DFT results

formula & method & result \\
\hline
slab of platinum on osmium on rhodium (111) subjected to −1 percent strain at 150 °C & our DFT code (PBE) & d-band centroid -2.99 eV; E$_{exch}$ with layer 2 (minimum) 0.16 eV; ΔE$_{ads}$(CO) -1.40 eV; M–CO stretching frequency of atop CO 507 cm⁻¹; C-O stretch freq. (CO, top site) 2079 cm⁻¹ \\
Pd3Pt/Rh(111) at −1.7% strain, 50 °C & VASP (RPBE) & d-band centroid -2.08 eV; E$_{exch}$ with layer 2 (minimum) 0.37 eV; M–CO stretching frequency of atop CO 485 cm⁻¹; temperature of desorption 343 K; surface coverage of adsorbed CO 0.25 ML \\
Au/Pt(111) surface & RPBE & d-band centroid -3.37 eV; E$_{exch}$ with layer 2 (minimum) 0.32 eV; offset of OH above the linear scaling relation 0.06 eV \\
Pt$_3$Ga/Os/Ir(111) slab strained by −2% and held at 150 °C & RPBE & d-band centroid -2.78 eV; E$_{exch}$ with layer 2 (minimum) 1.69 eV; ΔE$_{ads}$(CO) -0.826 eV \\